Calculated properties

crystal, space group, system, functional, theoretical Eg^dir [eV], expt.
SnSi8C (11-20), R3m, 3.8 Å thick, HSE, 1.208, -
RbSb, P212121, -, r2SCAN+rVV10, 0.792, band gap = 0.88 eV
RbGeO6I (11-20), P312, 10.1 Å thick, HSE, 2.951, -
La4CoCl5, C2/m, -, OFR2, 0.293, -
KCuCl2 (11-20), R-3m, 9.7 Å thick, r²SCAN, 3.434, -
RbLiTeCl6, P312, -, GGA-PBEsol, 3.092, -
MgCu2SiSSe3 (010), Cm, 11.9 Å thick, PBEsol+D3, 1.611, -
BaZnO2 (barium zinc oxide), Pna21, "(100) surface, 6.3 Å thick", HSE, 3.219, -
Ga2PAs, P21/m, -, HSE, 1.090, "GaP0.5As0.5 (alloy, F-43m): smallest direct gap = 2.04 eV (polycrystal, 1e+17 carriers per cm³, 300 K, electroreflectance)"
SrInP (100), Pnma, 3.7 Å thick, r²SCAN, 0.660, -
In2SnO5, Cmcm, "(001) surface, 5.2 Å film", SG4, 0.787, -
ScPdP (010), Pnma, 7.6 Å thick, HISS, 0.835, -